Computed values

We ran transition-state theory on optB88-vdW//r²SCAN+rVV10 on the reaction Mo(CO)3(cht·H)* + H2 → MoH(CO)3(cht·H)* + H* (with that H on an atom that held the fragment) on methylated amorphous SiO2 (a model of SiOCH), with 2.8 Si-CH3 and 1.4 OH per nm², carrying the product of O-H* + Mo(cht)(CO)3 → O-Mo(CO)3(cht·H)* (1.45 nm² supercell, gas pressure 10 Pa) (remark: not checked against measurements; a by-product's leaving isn't counted; a higher saddle may lie on the way; a product has no bond to the surface, and might desorb; one patch of a glass that a learned potential made; other bonds change too; the precursor's own reaction is doubtful; the product can fall back, so it assumes a further step that takes 1 s; the slab may have a lower form; with estimated vibrations) and found that its log10 of net reaction events per site per second at 150 °C, disregarding competing reactions is -16.3, its log10 of net reaction events per site per second at 250 °C, disregarding competing reactions is -15.5, its log10 of net reaction events per site per second at 350 °C, disregarding competing reactions is -14.9 and its log10 of net reaction events per site per second at 450 °C, disregarding competing reactions is -14.5. We ran ωB97M-V//r²SCAN+rVV10 on the reaction C8H11O2Si* + H* → C6H6 + C2H6O2Si* at a full inhibitor layer of trimethoxy(phenyl)silane (bound by SiPh(OMe)3 + H* → SiC8H11O2* + CH4O; 1.8 per nm²) on amorphous Al2O3 with 7.2 OH per nm² (1.11 nm² cell) (remark: r2SCAN+rVV10 missed its lab check on layers' densities and losses; one patch of a glass that a learned potential made; the gaseous product is hardly bound there; the slab has a lower form) and found that its ΔE$_{rxn}$ (adsorbed products) is 1.39 eV. We ran rev-vdW-DF2//r²SCAN+rVV10 on the reaction [C4H9S]* + HfCl4 → Cl* + [C4H9S]HfCl3 at a full inhibitor layer of butanethiol (bound by BuSH + OH* → C4H9S* + H2O; 5.8 per nm²), less one molecule per cell, on hydroxylated (0001) surface of hexagonal La$_2$O$_3$ with 10.0 OH groups per nm² (1.20 nm² of surface per supercell) (remark: not checked against measurements; from a constrained structure, not a true saddle; other bonds change too; the slab has a lower form; the surface has many forms, and lower ones may exist; the true top may be higher) and found that its saddle-point energy relative to the isolated reactants is 0.48 eV and its activation energy E$_a$ referenced to the adsorbed state is 0.97 eV. When the reaction [C6H5N]H* + Ru(EtCp)2 → [C6H5N]Ru(EtCp)* + EtCpH (Ru(EtCp)2 = bis(ethylcyclopentadienyl)ruthenium) at a full inhibitor layer of aniline (bound by aniline + OH* → C6H6N* + H2O; 2.7 per nm²), less one molecule per cell, on amorphous MoO3 with 4.1 OH per nm² (a model of molybdenum's native oxide) (1.46 nm² cell) is calculated with r²SCAN+rVV10 (remark: not checked against measurements; one patch of a glass that a learned potential made), the saddle-point energy relative to the isolated reactants is 1.41 eV, the activation energy E$_a$ referenced to the adsorbed state is 2.38 eV and the reaction energy with the products still adsorbed, referenced to the separated reactants is 0.44 eV. We ran transition-state theory on rev-vdW-DF2//r²SCAN+rVV10 on the reaction HfCl4 → HfCl4* (between the inhibitors) at a full inhibitor layer of (dimethylamino)dimethyl(octyl)silane (bound by SiMe2(nOct)(NMe2) → SiC12H28N* + ½ H2; 1.9 per nm²) on Ru (0001), bare (1.57 nm² supercell, gas pressure 10 Pa) (remark: not checked against measurements; from a constrained structure, not a true saddle; the inhibitors move aside, over an unknown barrier; the top may be a constrained point on the way into the layer; with estimated vibrations) and found that its Arrhenius activation energy of the reaction from the adsorbed state at 250 °C is 0.04 eV, its log10 of the first-order rate constant for reaction of the adsorbed species, in s⁻¹, at 250 °C is 11.6, its lg(k$_{rev}$/s⁻¹), T = 250 °C is -1.8 and its log10 γ (γ = reaction probability per collision) at 250 °C is -1.2. We ran transition-state theory on optB88-vdW//r²SCAN+rVV10 on the reaction MoOF3* + H2 → MoHOF2* + HF on O-MoOF$_3$*-bearing hydroxylated monoclinic ZrO$_2$($\bar{1}$11) (4.5 bridging OH per nm²), from O-H* + MoOF$_4$ → O-MoOF$_3$* + HF (1.33 nm² supercell, gas pressure 10 Pa) (remark: not checked against measurements; includes a rearrangement of the surface; the saddle may be that of another motion) and found that its Arrhenius activation energy of the reaction from the adsorbed state at 250 °C is 1.33 eV and its log10 of the first-order rate constant for reaction of the adsorbed species, in s⁻¹, at 250 °C is -0.5. When the reaction Ru(cymene)(chd) → Ru(chd)* + cymene* (Ru(cymene)(chd) = (1,3-cyclohexadiene)(p-cymene)ruthenium) at a full inhibitor layer of acetylacetone (enol) (bound by Hacac → C5H7O2* + ½ H2; 3.4 per nm²) on bare (100) face of TiN (1.78 nm² supercell, gas pressure 10 Pa) is calculated with transition-state theory on rev-vdW-DF2//r²SCAN+rVV10 (remark: not checked against measurements; a structure isn't fully relaxed; a surface atom is drawn up, over an unknown barrier; from a constrained structure, not a true saddle; its electronic state is in doubt; the final products' energy is unknown; the top may be a constrained point on the way into the layer; with estimated vibrations), the log10 of net reaction events per site per second at 150 °C, disregarding competing reactions is -86.5, the log10 of net reaction events per site per second at 250 °C, disregarding competing reactions is -70.5 and the log10 of net reaction events per site per second at 350 °C, disregarding competing reactions is -59.5. We ran transition-state theory on rev-vdW-DF2//r²SCAN+rVV10 on the reaction Ru(acac)3 → Ru(acac)2* + acac* (Ru(acac)3 = tris(acetylacetonato)ruthenium) on bare Cu(111) (1.48 nm² cell, gas at 10 Pa) (remark: this method missed its lab check on sticking probabilities; a lower, reacted state exists; the product can fall back, so it assumes a further step that takes 1 s; the saddle may be that of another motion) and found that its log10 of net reaction events per site per second at 150 °C, disregarding competing reactions is -5.7, its log10 of net reaction events per site per second at 250 °C, disregarding competing reactions is -7.5, its log10 of net reaction events per site per second at 350 °C, disregarding competing reactions is -8.6 and its log10 of net reaction events per site per second at 450 °C, disregarding competing reactions is -9.5. We ran ωB97M-V//r²SCAN+rVV10 on the reaction O-H* + Si(nPr)(OMe)3 → O-Si(nPr)(OMe)2* + MeOH (Si(nPr)(OMe)3 = trimethoxy(propyl)silane) on β-Si3N4(0001) with 6.0 OH and 6.0 NH per nm² (1.50 nm² cell) (remark: r2SCAN+rVV10 missed its lab check on barriers; a lower path may exist; the slab has a lower form) and found that its activation energy E$_a$ referenced to the adsorbed state is 1.23 eV and its saddle-point energy relative to the isolated reactants is 0.11 eV. We ran transition-state theory on rev-vdW-DF2//r²SCAN+rVV10 on the reaction Mo(NtBu)2(NMe2)2 → Mo(NtBu)2(NMe2)* + NMe2* (Mo(NtBu)2(NMe2)2 = bis(tert-butylimido)bis(dimethylamido)molybdenum) on disordered RuO$_2$/Ru(0001) with 3.8 OH nm⁻², a stand-in for ruthenium's native oxide (1.57 nm² supercell, gas pressure 10 Pa) (remark: this method missed its lab check on sticking probabilities; includes a change of the surface's moments; its electronic state is in doubt; one patch of a glass that a learned potential made; with estimated vibrations) and found that its log10 of the first-order rate constant for reaction of the adsorbed species, in s⁻¹, at 250 °C is -5.3. When the reaction Al(iBu)3 → Al(iBu)2* + iBu* (Al(iBu)3 = triisobutylaluminium) at a full inhibitor layer of aniline (bound by aniline → C6H6N* + ½ H2; 2.7 per nm²), less one molecule per cell, on W (110), bare (1.48 nm² of surface per supercell) is calculated with optB88-vdW//r²SCAN+rVV10 (remark: not checked against measurements; from a constrained structure, not a true saddle), the saddle-point energy relative to the isolated reactants is -0.93 eV, the activation energy E$_a$ referenced to the adsorbed state is 0.88 eV and the ΔE$_{TS}$, inhibited minus uninhibited surface, each at its best site is 1.62 eV. When Si2H6 adsorbed on amorphous HfO$_2$ surface bearing 6.7 OH groups per nm² (1.19 nm² of surface per supercell) is calculated with r²SCAN+rVV10 (remark: one patch of a glass that a learned potential made), the adsorption-induced change in cell dipole moment, positive with the positive end outward is 0.04 e Å, the zero-point energy correction to the adsorption energy is 0.03 eV and the harmonic adsorption entropy at 250 °C and 1 bar is -133 J/(mol K). We ran transition-state theory on optB88-vdW//r²SCAN+rVV10 on the reaction Hf(NMe2)4 → Hf(NMe2)3* + NMe2* (Hf(NMe2)4 = tetrakis(dimethylamido)hafnium) at a full inhibitor layer of aniline (bound by aniline → C6H6N* + H*; 2.7 per nm²), less one molecule per cell, on pristine NiSi(010) in the Pnma setting, where b is the smallest lattice parameter (1.13 nm² supercell, gas pressure 10 Pa) (remark: not checked against measurements; an unconfirmed saddle; the slab has a lower form; with estimated vibrations) and found that its log10 of the first-order rate constant for reaction of the adsorbed species, in s⁻¹, at 250 °C is 0.0. When the reaction [C6H6N]* + HfCl4 → Cl* + [C6H6N]HfCl3* at a full inhibitor layer of aniline (bound by aniline → C6H6N* + ½ H2; 3.9 per nm²) on Mo(110), with half a layer of O in threefold hollows (2×1) (1.82 nm² cell, gas at 10 Pa) is calculated with transition-state theory on optB88-vdW//r²SCAN+rVV10 (remark: not checked against measurements; from a constrained structure, not a true saddle; the top may be a constrained point on the way into the layer; with estimated vibrations), the log10 of net reaction events per site per second at 150 °C, disregarding competing reactions is -9.8, the log10 of net reaction events per site per second at 250 °C, disregarding competing reactions is -8.4 and the log10 of net reaction events per site per second at 350 °C, disregarding competing reactions is -9.0. We ran r²SCAN+rVV10 on (cyclopentadienyl)trimethoxohafnium adsorbed on clean distorted cubic-phase TaN(100) (1.54 nm² of surface per supercell) (remark: the ideal slab's distortion is peculiar to this cell) and found that its nearest-neighbour distance from the molecule's Hf to surface N is 2.22 angstrom, its nearest-neighbour distance from the molecule's O to surface Ta is 2.10 angstrom, its Δd$_{max}$(Hf–O)/d$_0$ upon adsorption is 18 % and its net Bader charge of the adsorbed molecule is -0.60 e. We ran r²SCAN+rVV10 on H2 adsorbed on a full inhibitor layer of bis(dimethylamino)dimethylsilane (bound by SiMe2(NMe2)2 → SiC4H12N* + C2H6N*; 1.3 per nm²) on pristine C54-TiSi$_2$(001) (1.57 nm² of surface per supercell) (remark: the slab has a lower form) and found that its adsorption-induced change in cell dipole moment, positive with the positive end outward is -0.01 e Å, its ΔΦ is 0.00 eV and its zero-point energy correction to the adsorption energy is 0.13 eV. When MoOCl4 adsorbed on H/Si(110) (1 H on each first-layer Si) (1.25 nm² supercell, gas pressure 10 Pa) is calculated with transition-state theory on optB88-vdW//r²SCAN+rVV10 (remark: not checked against measurements; an electron probably moves on adsorption), the log₁₀ of the equilibrium fractional surface coverage of the undissociated molecule at 250 °C, reactions excluded is -5.8. When the reaction Si2H6 → SiH2(SiH3)* + H* on bare Ge(100) in the p(2×2) buckled-dimer reconstruction (1.28 nm² supercell, gas pressure 10 Pa) is calculated with transition-state theory on optB88-vdW//r²SCAN+rVV10 (remark: r2SCAN+rVV10 missed its lab check on sticking probabilities; a lower path may exist), the Arrhenius activation energy of the reaction from the adsorbed state at 250 °C is 0.56 eV, the log10 of the first-order rate constant for reaction of the adsorbed species, in s⁻¹, at 250 °C is 5.9, the lg(k$_{rev}$/s⁻¹), T = 250 °C is 0.5 and the log10 of the gross forward rate per site in s⁻¹ at 250 °C, not corrected for the reverse reaction is -0.6. When the reaction O-H* + Ru(EtCp)2 → O-Ru(EtCp)* + EtCpH (Ru(EtCp)2 = bis(ethylcyclopentadienyl)ruthenium) at a full inhibitor layer of (dimethylamino)trimethylsilane (bound by SiMe3(NMe2) + H* → SiC3H9* + C2H7N; 2.3 per nm²), less one molecule per cell, on hydroxylated rutile SnO$_2$ (110) slab with 4.7 terminal OH/nm² and 4.7 bridging OH/nm² (1.29 nm² supercell, gas pressure 10 Pa) is calculated with transition-state theory on rev-vdW-DF2//r²SCAN+rVV10 (remark: not checked against measurements; sensitive to the slab's thickness; with estimated vibrations), the E$_a$,des of the gaseous product at 250 °C (Arrhenius) is 1.50 eV and the log10[k$_{des}$(product) (s⁻¹)] at 250 °C is 2.9. We ran HSE06-D3(BJ)//r²SCAN+rVV10 on the reaction Ru(EtCp)(C7H8)* + H2 → RuH(C7H8)* + EtCpH on wurtzite CoO(0001) with 5.7 bridging OH per nm² (a model of cobalt's native oxide), carrying the product of Ru(EtCp)2 → C14H17Ru* + H* (by C-H scission, and then H2O leaves to the gas, taking the surface's OH with it) (1.40 nm² of surface per supercell) (remark: not checked against measurements; a higher saddle may lie on the way; a lower path may exist; a spin crossing wasn't calculated; the precursor's own reaction is doubtful) and found that its activation energy E$_a$ referenced to the adsorbed state is 2.34 eV and its saddle-point energy relative to the isolated reactants is 2.23 eV.